With r2SCAN+rVV10, we obtain for FGaO (Pnma) a ΔH_f of -2.5 eV atom⁻¹.
With r2SCAN+rVV10, we obtain for As4H4S6 (P-1) a net magnetization of 0.0 μB/atom.
Calculations on BiIn8 (2-1-11) (P-31m) with r2SCAN+rVV10 yield a work function of 4.0 eV.
Calculations on BNiPr (P4/nmm) with DFT-r2SCAN yield a ρ_calc of 6.58 g/cm^3, an energy above the lowest-energy combination of other phases of 40 meV per atom and a Fermi-level density of states of 0.85 per eV per atom.
With DFT-r2SCAN, we obtain for Sc2MgHfGa2B7 (R-3m) an atomic volume of 11 Å^3/atom.
Calculations on La4O5Te (I-4m2) with DFT-r2SCAN yield a bulk elastic modulus of 83 GPa.
With DFT-r2SCAN, we obtain for GeO5Tm2 (10-2) (P2_1/c) a r²SCAN adsorption energy of OH of 1.49 eV.
Calculations on Ag4Cd6In7Li3S20 (I-4) with DFT-r2SCAN yield a net magnetization of 0.0 μB/atom.
Calculations on ordered Mg0.5Zn0.5As2 (F222) with DFT-r2SCAN yield a ρ_calc of 4.74 g/cm^3, an energy above the lowest-energy combination of other phases of 56 meV per atom and an atomization energy per atom of 2.73 eV atom⁻¹.
With DFT-r2SCAN, we obtain for orthorhombic MnP (Pnma) a ΔH_f of -0.6 eV atom⁻¹. In experiments on MnP (Pnma), the formation enthalpy is -27 kcal/mol, or -0.585 eV/atom (298 K).
With DFT-r2SCAN, we obtain for CoHfSi (Pnma) a bulk elastic modulus of 181 GPa.
Calculations on Mg15BeO16 (F-43m) with r2SCAN0 yield a theoretical band gap of 6.3 eV.
With DFT-r2SCAN, we obtain for Ga(OH)2F (P21/c) an interband spacing to the next-higher band at the electron band edge of 2.43 eV, a minimum VB1–VB2 splitting over states near the VBM of 0.00 eV, a minimum eigenvalue of the hole effective-mass tensor of 8.50 mₑ, a m_h* along the heaviest direction of 20.87 mₑ, a magnitude of the exchange splitting of the valence band edge of 0.00 eV and an energy separation between the highest and second-highest valence bands at the VBM k-point of 0.14 eV.
Calculations on B2Ga2KNaO7 (P-31c) with DFT-r2SCAN yield an atomic volume of 13 Å^3/atom.
Calculations on HfGeTe (P4/nmm) with DFT-PBEsol yield a net magnetization of 0.0 μB/atom.
Calculations on FeNi5O6 (C2/m) with r2SCAN+U yield an oxygen evolution overpotential η of 0.92 V, a reaction free energy of the OH* → O* step of 2.15 eV and an OH adsorption free energy of 0.39 eV.
With DFT-r2SCAN, we obtain for the (112) surface of Ti2Ni4Pd5Zn (P4/mmm) a surface energy σ of 2.0 J/m².
Calculations on AuLu5Pd2 (P4/ncc) with DFT-r2SCAN yield a ρ_calc of 11.56 g/cm^3, an energy above the lowest-energy combination of other phases of 26 meV per atom, an atomization energy per atom of 4.88 eV atom⁻¹ and a Fermi-level density of states of 0.83 per eV per atom.
With r2SCAN+rVV10, we obtain for C3LaO (P-3m1) a net magnetization of 0.0 μB/atom.
Calculations on the (100) surface of FeZr4Ru3Te4 (P-43m) with HSE06, as a correction to r2SCAN+rVV10 yield an IP (HSE06, most stable facet) of 3.93 eV and a depth of the HSE06 conduction band minimum below the vacuum level of 2.25 eV.
Calculations on Ca6LaLiO24Ti8 (Pm) with PBE0 yield a net magnetization of 0.0 μB/atom.
With r2SCAN+rVV10, we obtain for molybdenite (moly disulfide) (P6_3/mmc) a shear modulus of 40 GPa and a Young's modulus (Y) of 97 GPa. Measurements on it find a Young's modulus of 200 GPa (bulk, approximate).
Calculations on HN2O2PRa2 (P2_12_12_1) with r2SCAN+D4 yield an atomic volume of 16 Å^3/atom.
Calculations on LaYRh2 (Amm2) with DFT-r2SCAN yield a bulk elastic modulus of 91 GPa.